First-principles data

According to r2SCAN+DMFT at 600 K, paramagnetic, CaTi2O4 (Pmmn) (double counting: following, bands: r2scan, kelvin: 600) has a DMFT band gap in the paramagnetic phase of 0.0 eV, a maximum single-axis long-lived local moment of the paramagnetic phase from DMFT of 0.62 μB and a largest single-axis instantaneous local moment from dynamical mean-field theory of 1.33 μB.
At the r2SCAN+DMFT at 600 K, paramagnetic level, Al3MoO6 (Pna21) (double counting: following, bands: r2scan, kelvin: 600) shows a DMFT band gap in the paramagnetic phase of 2.2 eV, a maximum single-axis long-lived local moment of the paramagnetic phase from DMFT of 2.85 μB and a largest single-axis instantaneous local moment from dynamical mean-field theory of 2.99 μB.
According to r2SCAN+DMFT at 600 K, paramagnetic, AgAl2O4 (Pnnm) (double counting: following, bands: r2scan, kelvin: 600) has a DMFT band gap in the paramagnetic phase of 2.0 eV, a maximum single-axis long-lived local moment of the paramagnetic phase from DMFT of 0.72 μB and a largest single-axis instantaneous local moment from dynamical mean-field theory of 0.87 μB.
According to PBEsol+DMFT at 600 K, paramagnetic, CoRh2F12 (R-3) (double counting: following, bands: pbesol, kelvin: 600) has a DMFT band gap in the paramagnetic phase of 0.5 eV, a maximum single-axis long-lived local moment of the paramagnetic phase from DMFT of 2.87 μB and a largest single-axis instantaneous local moment from dynamical mean-field theory of 2.90 μB.
At the PBEsol+DMFT at 600 K, paramagnetic level, CsNiO2 (Cmce) (double counting: following, bands: pbesol, kelvin: 600) shows a DMFT band gap in the paramagnetic phase of 2.3 eV, a maximum single-axis long-lived local moment of the paramagnetic phase from DMFT of 2.61 μB and a largest single-axis instantaneous local moment from dynamical mean-field theory of 2.67 μB.
According to PBEsol+DMFT at 600 K, paramagnetic, Bi4Fe3O12 (I-43d) (double counting: following, bands: pbesol, kelvin: 600) has a DMFT band gap in the paramagnetic phase of 0.7 eV, a maximum single-axis long-lived local moment of the paramagnetic phase from DMFT of 3.79 μB and a largest single-axis instantaneous local moment from dynamical mean-field theory of 3.91 μB.
According to PBEsol+DMFT at 600 K, paramagnetic, V3(BO3)2 (Pnnm) (double counting: following, bands: pbesol, kelvin: 600) has a DMFT band gap in the paramagnetic phase of 3.3 eV, a maximum single-axis long-lived local moment of the paramagnetic phase from DMFT of 2.95 μB and a largest single-axis instantaneous local moment from dynamical mean-field theory of 3.02 μB.
According to r2SCAN+DMFT at 600 K, paramagnetic, Mg3VO4 (Pm-3m) (double counting: following, bands: r2scan, kelvin: 600) has a DMFT band gap in the paramagnetic phase of 3.5 eV, a maximum single-axis long-lived local moment of the paramagnetic phase from DMFT of 2.91 μB and a largest single-axis instantaneous local moment from dynamical mean-field theory of 2.99 μB.
According to PBEsol+DMFT at 600 K, paramagnetic, LuNiO2 (I41/amd) (double counting: following, bands: pbesol, kelvin: 600) has a DMFT band gap in the paramagnetic phase of 2.3 eV, a maximum single-axis long-lived local moment of the paramagnetic phase from DMFT of 0.95 μB and a largest single-axis instantaneous local moment from dynamical mean-field theory of 1.04 μB.
According to PBEsol+DMFT at 600 K, paramagnetic, TiBO3 (C2/c) (double counting: following, bands: pbesol, kelvin: 600) has a DMFT band gap in the paramagnetic phase of 1.5 eV, a maximum single-axis long-lived local moment of the paramagnetic phase from DMFT of 0.98 μB and a largest single-axis instantaneous local moment from dynamical mean-field theory of 1.30 μB.
According to r2SCAN+DMFT at 600 K, paramagnetic, MgVO2 (P4/mmm) (double counting: following, bands: r2scan, kelvin: 600) has a DMFT band gap in the paramagnetic phase of 3.0 eV, a maximum single-axis long-lived local moment of the paramagnetic phase from DMFT of 2.89 μB and a largest single-axis instantaneous local moment from dynamical mean-field theory of 2.97 μB.
At the PBEsol+DMFT at 600 K, paramagnetic level, CrTiMoO6 (P42nm) (double counting: following, kelvin: 600) shows a DMFT band gap in the paramagnetic phase of 0.6 eV, a maximum single-axis long-lived local moment of the paramagnetic phase from DMFT of 2.90 μB and a largest single-axis instantaneous local moment from dynamical mean-field theory of 3.08 μB.